DFT results

Calculations on one Cu atom coadsorbed with 0.25 monolayer of O on Ir(111) with transition-state theory on PBEsol with r²SCAN+rVV10's prefactor (remark: not checked against measurements; the added element's arrangement is assumed) yield a site-to-site jump frequency per path along the easiest direction at 25 °C of 6.2e+06 s⁻¹, a site-to-site jump frequency per path along the easiest direction at 100 °C of 8.2e+07 s⁻¹, a site-to-site jump frequency per path along the easiest direction at 250 °C of 1.6e+09 s⁻¹ and a site-to-site jump frequency per path along the easiest direction at 400 °C of 8e+09 s⁻¹.